DFT results

r²SCAN+rVV10 predicts that polar orthorhombic (Pca21) Hf0.5Zr0.5O2 with Mg on 3.12% of the cation sites and compensating vacancies on 1.56% of the O sites (clamped to the polar phase's (001) plane at -2% biaxial strain, in its own lowest orientation, one quasi-random Zr16Hf15MgO63 cell) (remark: not checked against measurements) has a computed E_gap (counting any defect levels) of 4.1 eV.